Computed values

r2SCAN+rVV10 predicts that Y9Bi2RuSe6 in R-3 has a formation energy of -1.61 eV/atom. r2SCAN+rVV10 gives decafluorobiphenyl (C₁₂F₁₀) in Fdd2, No. 43 a volume of 11.7 Å³/atom. a learned potential, on a structure that the potential relaxed and DFT didn't predicts that Y₃CuAgAs₄ in R3m, No. 160 has a volume by a learned potential, on a structure that it relaxed and DFT didn't of 21.76 Å³ per atom, a formation energy by a learned potential, on a structure that it relaxed and DFT didn't of -1.114 eV per atom and an energy above rivals by a learned potential, on a structure that it relaxed and DFT didn't of 99 meV per atom. DFT-r2SCAN predicts that a neutral vacant barium site in BaCH₄ in Pnma, No. 62 has a change of the net moment by a vacancy of 0.00 μB. r2SCAN+rVV10 gives Ba₂CaB₂N₄ in P2₁/c, No. 14 a formation energy of -1.33 eV/atom. r2SCAN+rVV10 predicts that Bi₂MnO₄ in P4₂/mbc, No. 135 has a volume of 16.3 Å³/atom. DFT-r2SCAN predicts that a (11-23)-oriented surface of Ca₂₁HgSn₆Te₂₈ in R-3, No. 148 (remark: may be polar) has a surface energy of 0.41 J/m2. DFT-HSE06 predicts that TmCuW2O8 in P2/c has a formation energy of -2.30 eV/atom.